{"compound": "Fe3AlSi2", "space_group": "No. 123", "system": "Be_i", "method": "r2SCAN", "remark": "with the framework broken", "Eb of one added Be atom [eV]": -3.42}
{"compound": "Zr7N8", "space_group": "P-1", "system": "interstitial Be", "method": "r2SCAN", "Eb of one added Be atom [eV]": 0.02, "relaxation volume of one Be interstitial [Å³]": -0.8, "change in total magnetization of the cell upon insertion of one Be atom [μB]": 0.00}
{"compound": "FeNi7", "space_group": "No. 225", "system": "Be_i", "method": "r2SCAN", "Eb of one added Be atom [eV]": -1.82, "relaxation volume of one Be interstitial [Å³]": 10.2, "change in total magnetization of the cell upon insertion of one Be atom [μB]": -0.95}
{"compound": "Zr2TiN", "space_group": "No. 71", "system": "Be_i", "method": "r2SCAN", "Eb of one added Be atom [eV]": -1.44, "relaxation volume of one Be interstitial [Å³]": 9.8, "change in total magnetization of the cell upon insertion of one Be atom [μB]": 1}
{"compound": "Ta3Al2N", "space_group": "No. 213", "system": "Be_i", "method": "r2SCAN", "remark": "with one N atom pushed out of its site, with the framework broken", "Eb of one added Be atom [eV]": -3.06}
{"compound": "D03 Fe3Co", "space_group": "Fm-3m", "system": "interstitial Be", "method": "r2SCAN", "Eb of one added Be atom [eV]": -3.07, "relaxation volume of one Be interstitial [Å³]": 11.9, "change in total magnetization of the cell upon insertion of one Be atom [μB]": -0.29}
{"compound": "gamma-Ni31Si12", "system": "Be_i", "method": "PBEsol", "remark": "with one Ni atom pushed out of its site", "Eb of one added Be atom [eV]": 0.15, "relaxation volume of one Be interstitial [Å³]": 7.9}
{"compound": "Sr2Fe2OSe2F2", "space_group": "No. 139", "system": "Be_i", "method": "r2SCAN", "remark": "with the framework broken", "Eb of one added Be atom [eV]": -1.01}
{"compound": "Ta3AlC", "space_group": "No. 63", "system": "Be_i", "method": "r2SCAN", "Eb of one added Be atom [eV]": -2.66, "relaxation volume of one Be interstitial [Å³]": 11.0, "change in total magnetization of the cell upon insertion of one Be atom [μB]": 0.00}
{"compound": "IrZn15", "space_group": "P-6m2", "system": "interstitial Be", "method": "r2SCAN", "remark": "sensitive to the k-mesh, for that concentration alone", "Eb of one added Be atom [eV]": -1.57}
{"compound": "hexagonal palladium silicide", "system": "Be_i", "method": "r2SCAN", "remark": "with the framework broken", "Eb of one added Be atom [eV]": 0.10}
{"compound": "Na2CdGe2Se6", "space_group": "No. 9", "system": "Be_i", "method": "r2SCAN+rVV10", "Eb of one added Be atom [eV]": -0.05, "relaxation volume of one Be interstitial [Å³]": 5.4, "change in total magnetization of the cell upon insertion of one Be atom [μB]": 0.00}
{"compound": "YTaPt6", "space_group": "P4/mmm", "system": "interstitial Be", "method": "r2SCAN", "Eb of one added Be atom [eV]": -0.98, "relaxation volume of one Be interstitial [Å³]": 11.5, "change in total magnetization of the cell upon insertion of one Be atom [μB]": 0.00}